Computed values

r2SCAN+rVV10 predicts that the (123̄2) surface of rhombohedral Cs₄Se₉Sn₃Sr (R3) (remark: perhaps lowered by a distortion) has a surface energy per unit area of 0.45 J/m2. r2SCAN+rVV10 gives the (0001) surface of hexagonal GaMgY (P6̄2m) a surface energy per unit area of 1.56 J/m2. r2SCAN gives the (102) surface of orthorhombic GaPd₄Si (Pmc2₁) a surface energy per unit area of 1.46 J/m2. r2SCAN predicts that the (110) surface of tetragonal MoO₆Sr₂Zn has a surface energy per unit area of 1.06 J/m2. r2SCAN predicts that the (130) surface of orthorhombic AuCa₂Zn₅ (Cmcm) has a surface energy per unit area of 0.95 J/m2. r2SCAN gives the (111) surface of cubic AlB₁₄Ni₂₀ (Fm3̄m) (no spin) a surface energy per unit area of 2.15 J/m2. r2SCAN+U gives the (210) surface of inverse trirutile Mn₂O₆Te (P4₂/mnm) a surface energy per unit area of 0.95 J/m2. r2SCAN+rVV10 predicts that the (100) surface of tetragonal Ca₂SSe (P4̄m2) has a surface energy per unit area of 0.62 J/m2. r2SCAN gives the (001) surface of tetragonal Ba₂O₄Ta (I4/mmm) a surface energy per unit area of 0.39 J/m2. r2SCAN gives the (001) surface of tetragonal Cu₃FeTi₈ (P4/mmm) (no spin) a surface energy per unit area of 1.91 J/m2. r2SCAN+rVV10 gives the (100) surface of monoclinic Br₄GeMg (P2/m) a surface energy per unit area of 0.20 J/m2. r2SCAN predicts that the (001) surface of Sr5Al3F19 (I4/m) has a surface energy per unit area of 0.61 J/m2.